Calculated properties

Crystal; Space group; Case; Theory; Solution energy of V on the Si site [eV]; Solution energy of V on the Si site at saturation [eV]; Relaxation volume of V on the Si site [Å^3]; V–vacancy binding energy for V on the Si site [eV]
Ni2Si3; No. 194; V at infinite dilution; DFT (r2SCAN); 0.68; 1.87; 1.1; 0.02